We ran ωB97X-D3(BJ) on the vapor-phase conversion of PtF₆ and Ga(CH₃)₃ into Pt(CH₃)F₅ and Ga(CH₃)₂F by exchange of ligands and found that its Pt-F distance (reacting bond in the first reactant) is 1.82 Å, its Pt-F Mayer bond order (reacting bond in the first reactant) is 0.93, its Hirshfeld charge on the Pt in the first reactant is 1.05 e, its Ga-C distance (reacting bond in the second reactant) is 1.97 Å, its Ga-C Mayer bond order (reacting bond in the second reactant) is 1.03 and its Hirshfeld charge on the Ga in the second reactant is 0.52 e.